## Sn2GeSi (space group I-42d)
SevenNet-0 (machine-learned potential) results
formation energy: 0.09 eV/atom